r²SCAN gives WNi₉Ga₂ (P4/mmm) a calculated SOC-corrected band gap of 0.00 eV.
HSE06 predicts that NpI₂F (R3m) has a calculated E_gap of 2.92 eV.
r2SCAN+rVV10 gives Cs₂HgTe₂ (I4/mmm) an electron effective mass of 0.43 m_0.
r2SCAN shifted to the HSE06 gap gives K2TlLaO4 (P2/m) a long-wavelength index of refraction of 2.01, a high-frequency dielectric constant of 4.04, a n at 589 nm of 2.11, an optical anisotropy Δn in the long-wavelength limit of 0.135, a double refraction for 589 nm light of 0.155 and an optical absorption edge at 1 μm⁻¹ (direct transitions only) of 2.68 eV.
r²SCAN predicts that Co₄GeN (C2/c) has a Bader partial charge averaged over Co sites of 0.32 e, a Bader partial charge averaged over Ge sites of -0.01 e and a Bader partial charge averaged over N sites of -1.27 e.
r2SCAN+rVV10 shifted to the HSE06 gap gives C₉H₁₆O₄ (P-1) a long-wavelength index of refraction of 1.59, a high-frequency dielectric constant of 2.52, a n at 589 nm of 1.60, an optical anisotropy Δn in the long-wavelength limit of 0.089, a double refraction for 589 nm light of 0.093 and an Abbe no. of 66.
r2SCAN+U gives RbCeNiF₆ (P-31c) a cerium site moment of 0.94 μ_B and a nickel site moment of 1.75 μ_B.
r2SCAN+U gives SrCaCr(PO4)2 (P-1) a maximum sphere-projected spin moment of 2.99 μ_B.
HSE06 predicts that C10H10BrNO3S (P-1) has a calculated E_gap of 3.34 eV.
r²SCAN predicts that Y₂Zn₂In₃ (Cmcm) has an interband ε2 at 3 eV of 16 and an interband ε2 at 5 eV of 7.0.
r2SCAN+U gives NaMnVO₄ (Pnma) an electron effective mass of 12.00 m_0.
r2SCAN+U predicts that CsNaNpBr₅ (C2/c) has a nearest-neighbour Na–Br distance of 2.82 angstrom, a nearest-neighbour Np–Br distance of 2.90 angstrom and a nearest-neighbour Cs–Br distance of 3.62 angstrom.